First-principles data

Within r2SCAN, a neutral argon interstitial in Ba4LaSn3O12 (barium lanthanum tin oxide) (space group Im-3m) (40 atoms per supercell, pure elements as reference) (remark: doubtful: it includes the strain energy of another functional's geometry) is found to have a formation energy of 5.29 eV.
A neutral calcium antisite on the tin site in K2CaSnO4 (potassium calcium tin oxide) (space group P2/m) (32 atoms per supercell, pure elements as reference) was studied in PBEsol, where its formation energy equals 1.22 eV.
Within r2SCAN+rVV10, a neutral krypton interstitial in TlSnCl3 (thallium tin chloride) (space group P-1) (30 atoms per supercell, pure elements as reference) is found to have a formation energy of 0.86 eV.
Within PET-MAD-S 1.6 (machine-learned potential), neutral interstitial carbon in cubic Ti2C (in the titanium-rich limit, using a cell of 24 atoms) is found to have a formation energy of 0.10 eV.
Within HSE06, a neutral tellurium-site vacancy (site 3 of 4) in Pb6 S1 Se1 Te4 (space group P1) (36 atoms per supercell, pure elements as reference) (remark: doubtful: it includes the strain energy of another functional's geometry) is found to have a formation energy of 2.15 eV.
A neutral sulfur antisite on the tellurium site in Ge2 S2 Te1 (space group Cc) (30 atoms per supercell, pure elements as reference) was studied in r2SCAN, where its formation energy equals -0.53 eV.
Within HSE06, a neutral arsenic-site vacancy (site 3 of 4) in Al1 As2 Ga2 P1 (space group P3m1) (48 atoms per supercell, pure elements as reference) (remark: doubtful: it includes the strain energy of another functional's geometry) is found to have a formation energy of 4.30 eV.
Within r2SCAN, a neutral magnesium antisite on the scandium site in MgScAu2 intermetallic (space group P63/mmc) (32 atoms per supercell, pure elements as reference) is found to have a formation energy of 0.92 eV.
Within TM, a neutral uranium-site vacancy (site 1 of 2) in Ca3UO6 (calcium uranium oxide) (space group R-3) (40 atoms per supercell, pure elements as reference) (remark: doubtful: it includes the strain energy of another functional's geometry) is found to have a formation energy of 19.84 eV.
A neutral palladium antisite on the aluminum site in Zr3Co2PdAl3 intermetallic (space group P31m) (27 atoms per supercell, pure elements as reference) was studied in r2SCAN, where its formation energy equals 0.61 eV.
Within r2SCAN, a neutral germanium-site vacancy (site 3 of 4) in Ge4 Si5 Sn3 (space group Cm) (24 atoms per supercell, pure elements as reference) is found to have a formation energy of 1.83 eV.
A neutral oxygen interstitial in Rh9Co2Zn intermetallic (space group P4/mmm) (48 atoms per supercell, pure elements as reference) was studied in r2SCAN, where its formation energy equals 0.58 eV.
Within PET-OMAD-S (machine-learned potential), a neutral calcium-site vacancy (next to 2 Ba, 4 Ca and 6 Sr) in Ba2Sr3Ca4 intermetallic (space group C2/m) (36 atoms per supercell, pure elements as reference) is found to have a formation energy of 0.82 eV.
A neutral scandium-site vacancy in ScNbCo4 intermetallic (space group F-43m) (24 atoms per supercell, pure elements as reference) was studied in HSE06 (remark: doubtful: it includes the strain energy of another functional's geometry), where its formation energy equals 2.57 eV.
Within LDA, a neutral silicon antisite on the germanium site in ordered ZnGe0.5Si0.5N2 (space group Pm) (32 atoms per supercell, pure elements as reference) (remark: doubtful: it includes the strain energy of another functional's geometry) is found to have a formation energy of -2.03 eV.
A neutral rhodium antisite on the phosphorus site (9-fold site) in TaRhP (tantalum rhodium phosphide) (space group P31m) (27 atoms per supercell, pure elements as reference) was studied in r2SCAN, where its formation energy equals 1.82 eV.
A neutral magnesium-site vacancy in MgRh2NiN (magnesium rhodium nickel nitride) (space group P4/mmm) (30 atoms per supercell, pure elements as reference) was studied in HSE06 (remark: doubtful: it includes the strain energy of another functional's geometry), where its formation energy equals 2.82 eV.
Within r2SCAN, a neutral tellurium antisite on the selenium site (site 1 of 4) in Cd6 S1 Se4 Te1 (space group Cm) (36 atoms per supercell, pure elements as reference) is found to have a formation energy of 0.54 eV.
Within PET-OMAD-S+D3(BJ) (machine-learned potential), a neutral S vacancy (3-fold site) in BaScAuS3 (space group Cmcm) (36-atom cell, from the pure elements) is found to have a formation energy of 2.38 eV.
A neutral selenium antisite on the indium site (site 7 of 8) in a sheet of ordered InTe0.25Se0.375S0.375 (32 atoms per supercell, pure elements as reference) was studied in PBEsol (remark: doubtful: the cell, or its vacuum, may be too small for this result), where its formation energy equals 1.82 eV.
Within LDA, a neutral oxygen-site vacancy (3-fold site) in ScHf2NbO8 (scandium hafnium niobium oxide) (space group I-4) (24 atoms per supercell, pure elements as reference) (remark: doubtful: it includes the strain energy of another functional's geometry) is found to have a formation energy of 6.58 eV.
Within PBEsol, a neutral Cu vacancy in Pt2CuAl (space group I4/mmm) (32-atom cell, from the pure elements) is found to have a formation energy of 0.84 eV.
A neutral Zn interstitial in Y2ScZn (space group P4mm) (32-atom cell, from the pure elements) was studied in r2SCAN, where its formation energy equals 0.43 eV.
A neutral oxygen interstitial in Na2AcBiSe4 (sodium actinium bismuth selenide) (space group P2/m) (32 atoms per supercell, pure elements as reference) was studied in HSE06 (remark: doubtful: it includes the strain energy of another functional's geometry), where its formation energy equals -0.88 eV.
Within r2SCAN, a neutral cadmium-site vacancy (site 4 of 4) in MgCd2S3 (magnesium cadmium sulfide) (space group Cm) (36 atoms per supercell, pure elements as reference) is found to have a formation energy of 4.79 eV.
A neutral S vacancy (site 2 of 3) in TaPt2S3Se3 (space group P3m1) (36-atom cell, from the pure elements) was studied in r2SCAN+rVV10, where its formation energy equals 2.13 eV.
A neutral tin antisite on the zinc site (6-fold site) in ordered Zn2Sn0.5Ge0.5O4 (space group C2/m) (28 atoms per supercell, pure elements as reference) was studied in OFR2 (remark: doubtful: it includes the strain energy of another functional's geometry), where its formation energy equals 2.76 eV.
Within PET-OMat-S (machine-learned potential), a neutral ytterbium-site vacancy in YbNiC2 (ytterbium nickel carbide) (space group Amm2) (32 atoms per supercell, pure elements as reference) is found to have a formation energy of 3.30 eV.
Within r2SCAN, a neutral Ir vacancy (4-fold site) in Sr2Ir3AgGa4 (space group P-4m2) (30-atom cell, from the pure elements) is found to have a formation energy of 1.15 eV.
Within LDA, neutral interstitial carbon in V4C3 (vanadium carbide) (space group Cmmm) (in the carbon-rich limit, using a cell of 28 atoms) (remark: doubtful: it includes the strain energy of another functional's geometry) is found to have a formation energy of -1.10 eV.
A neutral manganese antisite on the selenium site in CuMn2InSe4 (copper manganese indium selenide) (space group I-42m) (32 atoms per supercell, pure elements as reference) was studied in optPBE-vdW (remark: doubtful: it includes the strain energy of another functional's geometry), where its formation energy equals 2.82 eV.
A neutral Ge vacancy in Mg2Cu3Ge (space group R-3m) (24-atom cell, from the pure elements) was studied in PET-OMat-S (machine-learned potential), where its formation energy equals 1.14 eV.